Calculated properties

## gaseous Ir(thd), name: (2,2,6,6-tetramethyl-3,5-heptanedionato)iridium
G0W0@ωB97X-D3(BJ)//ωB97X-D3(BJ) results
remark: not checked against measurements
IE of occupied level 13, numbered from the top with degenerate levels merged: 14.2 eV
IE of occupied level 14, numbered from the top with degenerate levels merged: 14.6 eV
IE of occupied level 15, numbered from the top with degenerate levels merged: 15.1 eV
IE of occupied level 16, numbered from the top with degenerate levels merged: 15.2 eV
IE of occupied level 17, numbered from the top with degenerate levels merged: 15.9 eV
IE of occupied level 18, numbered from the top with degenerate levels merged: 16.7 eV

## gaseous Mo(CO)2(PF3), name: dicarbonyl(trifluorophosphine)molybdenum
G0W0@ωB97X-D3(BJ)//ωB97X-D3(BJ) results
remark: not checked against measurements
IE of occupied level 13, numbered from the top with degenerate levels merged: 18.0 eV
IE of occupied level 14, numbered from the top with degenerate levels merged: 18.5 eV
IE of occupied level 15, numbered from the top with degenerate levels merged: 18.7 eV
IE of occupied level 16, numbered from the top with degenerate levels merged: 22.0 eV
IE of occupied level 17, numbered from the top with degenerate levels merged: 33.5 eV
IE of occupied level 18, numbered from the top with degenerate levels merged: 37.6 eV

## gaseous CoF(CO)3, name: tricarbonylfluorocobalt
G0W0@ωB97X-D3(BJ)//ωB97X-D3(BJ) results
remark: not checked against measurements; a ground state's spin is unsure
IE of occupied level 13, numbered from the top with degenerate levels merged: 20.0 eV
IE of occupied level 14, numbered from the top with degenerate levels merged: 20.3 eV
IE of occupied level 15, numbered from the top with degenerate levels merged: 33.0 eV
IE of occupied level 16, numbered from the top with degenerate levels merged: 36.2 eV

## gaseous ScCl3(PMe3), name: trichloro(trimethylphosphine)scandium
G0W0@ωB97X-D3(BJ)//ωB97X-D3(BJ) results
remark: not checked against measurements
IE of occupied level 13, numbered from the top with degenerate levels merged: 23.6 eV
IE of occupied level 14, numbered from the top with degenerate levels merged: 25.3 eV
IE of occupied level 15, numbered from the top with degenerate levels merged: 39.2 eV

## gaseous BCl2(NEtMe), name: dichloro(ethylmethylamino)borane
G0W0@ωB97X-D3(BJ)//ωB97X-D3(BJ) results
IE of occupied level 13, numbered from the top with degenerate levels merged: 16.5 eV
IE of occupied level 14, numbered from the top with degenerate levels merged: 17.7 eV

## gaseous SnClBr2, name: dibromochlorotin
G0W0@ωB97X-D3(BJ)//ωB97X-D3(BJ) results
remark: not checked against measurements
IE of occupied level 13, numbered from the top with degenerate levels merged: 16.2 eV
IE of occupied level 14, numbered from the top with degenerate levels merged: 16.7 eV
IE of occupied level 15, numbered from the top with degenerate levels merged: 24.3 eV
IE of occupied level 16, numbered from the top with degenerate levels merged: 25.1 eV

## gaseous 1,4-C6H4F2, name: 1,4-difluorobenzene
G0W0@ωB97X-D3(BJ)//ωB97X-D3(BJ) results
IE of occupied level 13, numbered from the top with degenerate levels merged: 18.7 eV

## gaseous Rh(hfac)(C2H4)2, name: bis(ethylene)(hexafluoroacetylacetonato)rhodium
G0W0@ωB97X-D3(BJ)//ωB97X-D3(BJ) results
remark: not checked against measurements
IE of occupied level 13, numbered from the top with degenerate levels merged: 14.7 eV
IE of occupied level 14, numbered from the top with degenerate levels merged: 15.1 eV
IE of occupied level 15, numbered from the top with degenerate levels merged: 15.2 eV
IE of occupied level 16, numbered from the top with degenerate levels merged: 15.4 eV
IE of occupied level 17, numbered from the top with degenerate levels merged: 15.8 eV
IE of occupied level 18, numbered from the top with degenerate levels merged: 15.9 eV

## gaseous RuCl(CO), name: carbonylchlororuthenium
G0W0@ωB97X-D3(BJ)//ωB97X-D3(BJ) results
remark: not checked against measurements; a ground state's spin is unsure
IE of occupied level 13, numbered from the top with degenerate levels merged: 35.5 eV

## gaseous Ge(hmds), name: (bis(trimethylsilyl)amido)germanium
G0W0@ωB97X-D3(BJ)//ωB97X-D3(BJ) results
remark: not checked against measurements
IE of occupied level 13, numbered from the top with degenerate levels merged: 14.5 eV
IE of occupied level 14, numbered from the top with degenerate levels merged: 15.0 eV
IE of occupied level 15, numbered from the top with degenerate levels merged: 16.0 eV
IE of occupied level 16, numbered from the top with degenerate levels merged: 16.3 eV
IE of occupied level 17, numbered from the top with degenerate levels merged: 16.3 eV
IE of occupied level 18, numbered from the top with degenerate levels merged: 22.0 eV

## gaseous MoO2Cl(OMe), name: chloro(methoxo)dioxomolybdenum
G0W0@ωB97X-D3(BJ)//ωB97X-D3(BJ) results
remark: not checked against measurements
IE of occupied level 13, numbered from the top with degenerate levels merged: 28.5 eV
IE of occupied level 14, numbered from the top with degenerate levels merged: 31.6 eV

## gaseous CoCp(OH2), name: aqua(cyclopentadienyl)cobalt
G0W0@ωB97X-D3(BJ)//ωB97X-D3(BJ) results
remark: not checked against measurements
IE of occupied level 13, numbered from the top with degenerate levels merged: 14.8 eV
IE of occupied level 14, numbered from the top with degenerate levels merged: 16.7 eV
IE of occupied level 15, numbered from the top with degenerate levels merged: 16.9 eV
IE of occupied level 16, numbered from the top with degenerate levels merged: 17.1 eV
IE of occupied level 17, numbered from the top with degenerate levels merged: 20.6 eV
IE of occupied level 18, numbered from the top with degenerate levels merged: 21.6 eV

## gaseous Hf(MeCp)2Me(OMe), name: methoxo(methyl)bis(methylcyclopentadienyl)hafnium
G0W0@ωB97X-D3(BJ)//ωB97X-D3(BJ) results
remark: not checked against measurements
IE of occupied level 13, numbered from the top with degenerate levels merged: 15.0 eV
IE of occupied level 14, numbered from the top with degenerate levels merged: 15.1 eV
IE of occupied level 15, numbered from the top with degenerate levels merged: 16.7 eV
IE of occupied level 16, numbered from the top with degenerate levels merged: 17.6 eV
IE of occupied level 17, numbered from the top with degenerate levels merged: 18.0 eV
IE of occupied level 18, numbered from the top with degenerate levels merged: 20.4 eV

## gaseous RuH(iPr-amd)(CO)2, name: dicarbonyl(N,N'-diisopropylacetamidinato)hydridoruthenium
G0W0@ωB97X-D3(BJ)//ωB97X-D3(BJ) results
remark: not checked against measurements
IE of occupied level 13, numbered from the top with degenerate levels merged: 14.3 eV
IE of occupied level 14, numbered from the top with degenerate levels merged: 14.7 eV
IE of occupied level 15, numbered from the top with degenerate levels merged: 15.1 eV
IE of occupied level 16, numbered from the top with degenerate levels merged: 15.2 eV
IE of occupied level 17, numbered from the top with degenerate levels merged: 15.3 eV
IE of occupied level 18, numbered from the top with degenerate levels merged: 15.4 eV

## gaseous Mo(CO)3(PH3), name: tricarbonyl(phosphine)molybdenum
G0W0@ωB97X-D3(BJ)//ωB97X-D3(BJ) results
remark: not checked against measurements
IE of occupied level 13, numbered from the top with degenerate levels merged: 21.8 eV
IE of occupied level 14, numbered from the top with degenerate levels merged: 33.3 eV

## gaseous ZrF4(NMe3), name: tetrafluoro(trimethylamine)zirconium
G0W0@ωB97X-D3(BJ)//ωB97X-D3(BJ) results
remark: not checked against measurements
IE of occupied level 13, numbered from the top with degenerate levels merged: 17.6 eV
IE of occupied level 14, numbered from the top with degenerate levels merged: 20.9 eV
IE of occupied level 15, numbered from the top with degenerate levels merged: 24.0 eV
IE of occupied level 16, numbered from the top with degenerate levels merged: 29.9 eV
IE of occupied level 17, numbered from the top with degenerate levels merged: 34.6 eV
IE of occupied level 18, numbered from the top with degenerate levels merged: 35.7 eV

## gaseous IrH2F2, name: difluorodihydridoiridium
G0W0@ωB97X-D3(BJ)//ωB97X-D3(BJ) results
remark: not checked against measurements
IE of occupied level 13, numbered from the top with degenerate levels merged: 15.6 eV
IE of occupied level 14, numbered from the top with degenerate levels merged: 16.8 eV
IE of occupied level 15, numbered from the top with degenerate levels merged: 35.2 eV
IE of occupied level 16, numbered from the top with degenerate levels merged: 35.8 eV

## gaseous BBr3(py), name: tribromo(pyridine)boron
G0W0@ωB97X-D3(BJ)//ωB97X-D3(BJ) results
IE of occupied level 13, numbered from the top with degenerate levels merged: 16.4 eV
IE of occupied level 14, numbered from the top with degenerate levels merged: 17.2 eV
IE of occupied level 15, numbered from the top with degenerate levels merged: 17.6 eV
IE of occupied level 16, numbered from the top with degenerate levels merged: 17.8 eV
IE of occupied level 17, numbered from the top with degenerate levels merged: 19.6 eV

## gaseous Ni(CO)3(OH2), name: aquatricarbonylnickel
G0W0@ωB97X-D3(BJ)//ωB97X-D3(BJ) results
remark: not checked against measurements
IE of occupied level 13, numbered from the top with degenerate levels merged: 34.6 eV

## gaseous FeI(CO)4, name: tetracarbonyliodoiron
G0W0@ωB97X-D3(BJ)//ωB97X-D3(BJ) results
remark: not checked against measurements
IE of occupied level 13, numbered from the top with degenerate levels merged: 10.4 eV
IE of occupied level 14, numbered from the top with degenerate levels merged: 15.3 eV
IE of occupied level 15, numbered from the top with degenerate levels merged: 15.4 eV
IE of occupied level 16, numbered from the top with degenerate levels merged: 15.5 eV
IE of occupied level 17, numbered from the top with degenerate levels merged: 16.6 eV
IE of occupied level 18, numbered from the top with degenerate levels merged: 17.0 eV

## gaseous CrO2F, name: fluorodioxochromium
G0W0@ωB97X-D3(BJ)//ωB97X-D3(BJ) results
remark: not checked against measurements
IE of occupied level 13, numbered from the top with degenerate levels merged: 16.9 eV
IE of occupied level 14, numbered from the top with degenerate levels merged: 29.6 eV
IE of occupied level 15, numbered from the top with degenerate levels merged: 30.1 eV
IE of occupied level 16, numbered from the top with degenerate levels merged: 36.6 eV

## gaseous Rh(O2CH), name: (formato)rhodium
G0W0@ωB97X-D3(BJ)//ωB97X-D3(BJ) results
remark: not checked against measurements
IE of occupied level 13, numbered from the top with degenerate levels merged: 19.5 eV
IE of occupied level 14, numbered from the top with degenerate levels merged: 29.7 eV
IE of occupied level 15, numbered from the top with degenerate levels merged: 32.6 eV